{"compound": "gas-phase conversion of Co(CH₂CHCH₂)(CO)₃ to Co(HCOO)(CO)₃ via protonolysis by HCOOH with release of CH₃CHCH₂", "method": "transition-state theory with Eckart tunneling on r2SCAN-D4//ωB97X-D3(BJ)", "remark": "the same calculation in ωB97M-V missed its lab check on rates; needs a change of spin, so may be far slower", "log10 of the rate constant in cm³ molecule⁻¹ s⁻¹ (100 °C, triplet path, high-pressure limit)": -31.4, "log10 of the rate constant in cm³ molecule⁻¹ s⁻¹ (200 °C, triplet path, high-pressure limit)": -27.5, "log10 of the rate constant in cm³ molecule⁻¹ s⁻¹ (300 °C, triplet path, high-pressure limit)": -24.8, "log10 of the rate constant in cm³ molecule⁻¹ s⁻¹ (400 °C, triplet path, high-pressure limit)": -23.0}